Simulation summary

Cr<sub>7</sub>Se<sub>8</sub> (C2/m) | r2SCAN | net moment: 1.73 μB per atom
Al<sub>2</sub>SnTe (I-42d) | r2SCAN | net moment: 0.00 μB per atom
MnNi9Ga2 (P4/mmm) | r2SCAN | net moment: 0.61 μB per atom
NpGa<sub>4</sub> (Imma) | r2SCAN | net moment: 0.00 μB per atom
RbBa<sub>7</sub>Sr<sub>8</sub>O<sub>16</sub> (C2/m) | r2SCAN0 | net moment: 0.03 μB per atom
Tl2MgSe2 (R-3m) | r2SCAN+rVV10 | net moment: 0.00 μB per atom
Cd<sub>2</sub>In<sub>2</sub>O<sub>5</sub> (Ima2) | r2SCAN | net moment: 0.00 μB per atom
Sr<sub>4</sub>MnSn<sub>5</sub>O<sub>16</sub> (C2/m) | r2SCANh (remark: the magnetic order is undecided) | net moment: 0.12 μB per atom
Bi<sub>7</sub>InGe<sub>6</sub>O<sub>24</sub> (R3) | r2SCANh | net moment: 0.00 μB per atom
Al<sub>16</sub>Ti<sub>7</sub>TcO<sub>40</sub> (Fmm2) | r2SCAN (remark: the magnetic order is undecided) | net moment: 0.05 μB per atom
K<sub>2</sub>GeTeO<sub>6</sub> (R3) | HSE06 | net moment: 0.00 μB per atom
SrMn2F6 (P-31m) | r2SCAN+U+rVV10 (remark: the magnetic order is undecided) | net moment: 1.11 μB per atom
Cu<sub>2</sub>SiSe<sub>3</sub> (Cc) | r2SCANh | net moment: 0.00 μB per atom
Sc7Ir2S2 (Imm2) | r2SCAN | net moment: 0.00 μB per atom
Ir<sub>2</sub>ZrIn (I4/mmm) | r2SCAN | net moment: 0.00 μB per atom
Cd<sub>5</sub>OS<sub>4</sub> (I-4m2) | r2SCAN+D4 | net moment: 0.00 μB per atom
Hg<sub>16</sub>Cd<sub>16</sub>O<sub>31</sub>Te (Cm) | r2SCAN | net moment: 0.00 μB per atom
NaSi<sub>2</sub>N<sub>3</sub> (Cmc2<sub>1</sub>) | r2SCAN+rVV10 | net moment: 0.00 μB per atom
Cs2RuO4 (Pnma) | r2SCAN+rVV10 | net moment: 0.00 μB per atom
Y<sub>6</sub>C<sub>2</sub>N (C2/m) | r2SCAN+rVV10 | net moment: 0.11 μB per atom
digallium pentatelluride (I4/m) | HSEsol | net moment: 0.00 μB per atom
La<sub>2</sub>SnO<sub>2</sub>S<sub>3</sub> (Pnma) | r2SCAN+rVV10 | net moment: 0.00 μB per atom
MgGa<sub>2</sub>SiN<sub>4</sub> (I-42m) | r2SCAN+rVV10 | net moment: 0.00 μB per atom
Y4GaSe3 (Pm-3m) | r2SCAN+rVV10 | net moment: 0.00 μB per atom
SrZnSiS<sub>4</sub> (Ama2) | HSE06 | net moment: 0.00 μB per atom
Ce<sub>4</sub>Si<sub>3</sub>S<sub>12</sub> (R3c) | r2SCAN (remark: the magnetic order is undecided) | net moment: 0.21 μB per atom
AgCr<sub>3</sub>O<sub>8</sub> (C2/m) | r2SCAN+rVV10 | net moment: 0.00 μB per atom
Sr<sub>2</sub>CoTeO<sub>6</sub> (P2<sub>1</sub>/c) | HSE06 | net moment: 0.00 μB per atom
V<sub>3</sub>Sb<sub>4</sub> (C2/m) | r2SCAN | net moment: 0.00 μB per atom
ScHf<sub>4</sub>NbSi<sub>4</sub> (Pm) | r2SCAN | net moment: 0.00 μB per atom
cubic pyrochlore calcium pyrotantalate | r2SCAN | net moment: 0.00 μB per atom
Ba<sub>7</sub>Cu<sub>24</sub>ZnO<sub>32</sub> (P1) | r2SCAN+U | net moment: 0.00 μB per atom